Calculations on gaseous WClBr3 (name: tribromochlorotungsten) with ωB97X-D3(BJ) yield a Hirshfeld charge on the W atom of 0.39 e, a Hirshfeld charge on the Cl atom of -0.11 e, a Hirshfeld charge on each Br atom of -0.09 e, a Hirshfeld spin population on the W atom of 1.49, a Hirshfeld spin population on the Cl atom of 0.12 and a Hirshfeld spin population on each Br atom of 0.13. Calculations on Hf₀.₅Zr₀.₅O₂:Y (Pca2₁, 6.25% cation-site substitution, 1.56% of O sites vacant for charge balance) ((111) film at +2% biaxial strain, one quasi-random Hf15Zr15Y2O63 cell, uniform polarization reversal through the tetragonal structure) with HSE06 on r²SCAN+rVV10 geometries (remark: not checked against measurements) yield a switching barrier of 33.4 meV per formula unit.